DFT results

Ru2Mn intermetallic in P-3m1; PBEsol+SOC (remark: not the ground state); density of states within about 0.2 eV of the Fermi level 1.374 states/eV per atom; largest spin moment on one atom 2.489 μB; largest orbital moment on one atom, in size 0.043 μB
silver mercury indium sulfide (AgHg2InS4) in Cm; HSE06 (remark: doubtful: it includes the strain energy of another functional's geometry); formation energy -0.36 eV per atom